compound	case	functional	remark	result
reaction Ir(EtCp)(chd)(g) + 3/4 O2(g) → Ir(s) + cyclo[C(CHCH3)CHCHCHCH](g) + C6H6(g) + 3/2 H2O(g)	chd: 1,3-cyclohexadiene	optB88-vdW//rev-vdW-DF2	this method missed its lab check, putting depositions too far uphill	reaction energy (electronic) -3.28 eV; ΔG_rxn (200 °C, each gas at 1 bar) -4.78 eV; ΔG_rxn (300 °C, each gas at 1 bar) -5.08 eV; ΔG_rxn (400 °C, each gas at 1 bar) -5.37 eV
m-ZrO2	Mo_Zr defect, charge -1, spin 3/2, about C1 symmetry, nucleus: O with 3 Zr at 2.09 to 2.16 Å, 2.73 Å from the atom with the most spin	r2SCAN on HSE06 geometries	-	CQ(¹⁷O) 1.50 MHz; atomic spin population (Voronoi partitioning) 0.047 electrons
rutile (TiO2)	Tc_Ti defect, charge -1, spin 1, about D2h symmetry, nucleus: Ti with 6 O at 1.86 to 2.05 Å, 2.84 Å from the atom with the most spin, mean of 2 alike	DD-PBE0 on HSE06 geometries	hardly checked against measurements for such a metal; the orbital term is left out, and may be large	A_dip(⁴⁷Ti) (A∥ = A_iso + 2A_dip) 0.37 MHz
amorphous In-Ga-Zn oxide (In:Ga:Zn = 2:1:3)	Ga atom (bonded to 5 O; 3.63 Å from the defect) at an O vacancy holding one H (charge +1; as H on metal; the missing O was bonded to 1 In and 2 Zn; nearest metals Zn at 1.8 Å, In at 2.0 Å, Zn at 2.6 Å, Zn at 3.4 Å and Zn at 3.4 Å)	HSE06 on r2SCAN geometries	such values missed their lab check; a learned potential made the glass	gallium-71 quadrupolar coupling C_Q 16.2 MHz
a Si vacancy near the interface of Si2N2O on Si(001)	5.0 Å into the Si from interface 2, at a site bonded to 4 Si, Fermi level at the VBM of Si, against Si	HISS	one site in one model; not checked against measurements	formation energy (q = 0) 3.82 eV
wurtzite GaN with 16.7% In on the cation sublattice	(0001) film at -1% biaxial strain, one quasi-random Ga40In8N48 cell, uniform polarization reversal through the layered hexagonal structure	HSE06 on r2SCAN+rVV10 geometries	-	calculated energy band gap (at the transition state) 2.89 eV
gas-phase reaction Ru(acac)2(CO) + SiH3NHSiH3 → RuH(N(SiH3)2)(acac)2(CO)	second reactant: a molecular model of an imide bridge; surface modeled: silicon nitride; acac: acetylacetonate	transition-state theory with Eckart tunneling on PW6B95-D3(BJ)//ωB97X-D3(BJ)	not checked against measurements	log10 k_HPL at 100 °C (k in cm³/molecule/s) -33.6; log10 k_HPL at 200 °C (k in cm³/molecule/s) -29.9; log10 k_HPL at 300 °C (k in cm³/molecule/s) -27.5; log10 k_HPL at 400 °C (k in cm³/molecule/s) -25.7
gas-phase silylation Cu(acac)2 + SiH2Cl2 → Cu(SiHCl2)(acac) + Hacac	Hacac: acetylacetone (enol), acac: acetylacetonate	ωB97X-D3(BJ)	-	length of the newly formed Cu–Si bond in the first product 2.28 Å; Mayer bond order of the new Cu-Si bond in the first product 0.91; Hirshfeld charge of Cu in the first product 0.49 e; length of the newly formed H–O bond in the second product 1.01 Å; Mayer bond index for the H-O bond formed in the second product 0.86
amorphous oxide of Ga and Zn in the atomic ratio 1:1	Zn atom (bonded to 4 O; 2.80 Å from the defect) at an O vacancy (charge +2; the missing O was bonded to 1 Ga and 3 Zn; nearest metals Ga at 2.2 Å, Zn at 2.7 Å, Zn at 2.8 Å, Zn at 2.8 Å and Zn at 3.1 Å)	r2SCAN meta-GGA	not checked against measurements; a learned potential made the glass; includes a lasting rearrangement of the glass; without the cell's charged background, about 0.2 eV higher per unit of positive charge; with the core hole its sign may differ	initial-state Zn 1s binding energy relative to the average for zinc in the defect-free film 0.07 eV; initial-state Zn 1s core-level binding energy shift relative to the same atom in the defect-free structure -0.20 eV
amorphous AlOF	ligand transfer F* + In(CH3)3 → CH3* + InF(CH3)2, which hands CH3 to a top Al atom (originally bonded to 4 F and 2 O), 1.39 nm² cell	r2SCAN+rVV10	one site of one small amorphous model; the starting site has a lower form	ΔZPE of adsorption before reaction 0.02 eV; ZPE correction to the reaction energy (separated reactants → separated products) 0.03 eV
AlAs (F-43m) with Si on 3.12% of the As sites (6.8×10²⁰ cm⁻³)	periodic array of neutral dopants, at the undoped r2SCAN lattice, no spin-orbit coupling	r2SCAN meta-GGA	not checked against measurements	EV − EF 0.118 eV; conduction band minimum relative to the Fermi level 1.802 eV
C2H4/hydroxylated bixbyite Y2O3(111), bridging OH density 3.1 nm⁻²	coverage 0.52 per nm², intact	rev-vdW-DF2//r2SCAN+rVV10	not checked against measurements	adsorption energy (negative if bound) -0.39 eV